DFT results

1. triclinic Al2CoTi2 [P-1]: HSE06 calculated band gap 0.00 eV